When antiperovskite Gd<sub>3</sub>AlC is calculated with r²SCAN, the magnetic moment is 0.00 μB per atom. We ran HSE06 on fluorite calcium fluoride and found that its calculated bandgap is 9.35 eV. Experimentally, it has a band gap of 11.8 eV (indirect). When tetragonal MgNiO<sub>2</sub> (magnesium nickel oxide) (P4/mmm) is calculated with HSE06, the calculated minimum direct band gap is 5.04 eV, the density ρ is 5.22 g/cm3 and the ΔE vs. competing phases is -4 meV per atom. We ran r²SCAN on trigonal Ba<sub>3</sub>CdNb<sub>2</sub>O<sub>9</sub> (barium cadmium niobate) (P-3m1) and found that its volume per atom is 14.6 A^3/atom.